formula	symmetry	system	functional	remark	result
AlCl3 on the fully Si–OH terminated Si(111) surface	-	coverage 0.87 per nm², intact	r²SCAN+rVV10	an idealized termination	shortest bond from adsorbate Al to surface O 1.83 Å; shortest hydrogen bond (O-H···Cl, from the surface's H to the acceptor) 2.19 Å; largest change in Al-Cl bond length on adsorption 0.086 Å
4H-silicon carbide	P63mc, no. 186	N_C–V_Si complex, 4H polytype, charge -2, spin 1/2, on the hexagonal site of C and the quasi-cubic site of Si, about C1 symmetry, nucleus: C with 4 Si at 1.88 to 1.90 Å, 2.92 Å from the atom with the most spin	DFT-HSE06	-	isotropic ¹³C hyperfine coupling a 18.6 MHz; axial ¹³C hyperfine coupling b (A∥ = a + 2b) 4.02 MHz; net spin on the atom (in its Voronoi cell) 0.037 electrons; net s spin on the atom (in its PAW sphere) 0.003 electrons; net p spin on the atom (in its PAW sphere) 0.020 electrons